First-principles data

We ran DFT-r2SCAN on lanthanum borogermanate stillwellite (No. 144) and found that its high-frequency dielectric constant ε∞ is 3.46, its lowest optical phonon frequency ω_opt(Γ) is 89 cm^-1, its frequency of the highest optical mode at the Γ point (LO–TO splitting included) is 1104 cm^-1, its lowest IR-active phonon frequency is 89 cm^-1 and its static birefringence Δn(0) is 0.059.

When Ba3SeO6 (No. 148) is calculated with HSEsol, the high-frequency dielectric constant ε∞ is 3.80, the lowest optical phonon frequency ω_opt(Γ) is 62 cm^-1 and the frequency of the highest optical mode at the Γ point (LO–TO splitting included) is 745 cm^-1.

When CdZn4O5 (cadmium zinc oxide) (No. 36) is calculated with DFT-r2SCAN, the high-frequency dielectric constant ε∞ is 4.83, the lowest optical phonon frequency ω_opt(Γ) is 77 cm^-1, the frequency of the highest optical mode at the Γ point (LO–TO splitting included) is 554 cm^-1 and the average polar-mode frequency ⟨ω⟩ is 370 cm^-1.

When strontium indium sulfide (No. 70) is calculated with r2SCANh, the high-frequency dielectric constant ε∞ is 4.87, the lowest optical phonon frequency ω_opt(Γ) is 47 cm^-1 and the frequency of the highest optical mode at the Γ point (LO–TO splitting included) is 369 cm^-1.

When Sc3AlO6 (R-3) is calculated with r2SCAN0, the high-frequency dielectric constant ε∞ is 3.59, the lowest optical phonon frequency ω_opt(Γ) is 180 cm^-1 and the frequency of the highest optical mode at the Γ point (LO–TO splitting included) is 792 cm^-1.

We ran DFT-HSE06 on SrGa2Sb2O7 (No. 155) and found that its high-frequency dielectric constant ε∞ is 3.25, its lowest optical phonon frequency ω_opt(Γ) is 41 cm^-1 and its frequency of the highest optical mode at the Γ point (LO–TO splitting included) is 916 cm^-1.

When Sc2MoO6 (scandium molybdenum oxide) (No. 136) is calculated with PBE0, the high-frequency dielectric constant ε∞ is 4.97, the lowest optical phonon frequency ω_opt(Γ) is -33 cm^-1 and the frequency of the highest optical mode at the Γ point (LO–TO splitting included) is 858 cm^-1.

We ran HSE06, on the structure from r2SCAN+U on Na3TiF6 (P21/c) and found that its high-frequency dielectric constant ε∞ is 1.96.